Simulation summary

oxygen vacancy in amorphous indium–tin oxide (In:Sn atomic ratio 5:1) (Fermi energy at EC, chemical potential set by ½O₂) was studied in hybrid DFT (HSE06) (remark: a learned potential made the glass; not checked against measurements), where its standard deviation over sites of the formation energy (charge +2) equals 0.68 eV.